Calculated properties

compound	symmetry	case	functional	result
B20 MnSi	P213	+2.4% uniaxial strain along [110], other dimensions held	PBEsol	mean nearest-neighbor separation 2.275 Å; smallest first-neighbour distance of silicon 2.262 Å; maximum first-shell Si–neighbour separation r_max 2.828 Å
YHfRu₂	P4/mmm	lattice fixed to that of ScHfRu₂	PBE	mean nearest-neighbor separation 2.766 Å; mean Y-site bond distance (CN = 8) 2.854 Å
Ag₂CuSn	P2₁/m	(001) biaxial strain, ε_∥ = +3%, ε_⊥ = 0	PBEsol	mean nearest-neighbor separation 2.791 Å; smallest first-neighbour distance of silver 2.754 Å; maximum first-shell Ag–neighbour separation r_max 3.172 Å
alpha-AlAsO₄	-	lattice fixed to that of AlPO₄	PBEsol	mean nearest-neighbor separation 1.704 Å
Al₂ScN₃	P3m1	under uniaxial strain of +4.5% in the [11̄00] direction, other dimensions fixed	PBEsol	mean nearest-neighbor separation 1.941 Å; smallest first-neighbour distance of nitrogen 1.901 Å; maximum first-shell N–neighbour separation r_max 2.169 Å
NaLaS₂	R3̄m	lattice fixed to that of NaLuS₂	PBEsol	mean nearest-neighbor separation 2.762 Å; mean La-site bond distance (CN = 6) 2.779 Å
Ta₃NbO₁₀	Amm2	(001) biaxial strain, ε_∥ = -3.6%, ε_⊥ = 0	PBEsol	mean nearest-neighbor separation 1.850 Å; smallest first-neighbour distance of oxygen 1.830 Å; maximum first-shell O–neighbour separation r_max 1.967 Å
InGa₃O₆	Cm	(010) biaxial strain, ε_∥ = +4.5%, ε_⊥ = 0	PBE	mean nearest-neighbor separation 1.950 Å; smallest first-neighbour distance of gallium 1.880 Å; maximum first-shell Ga–neighbour separation r_max 2.295 Å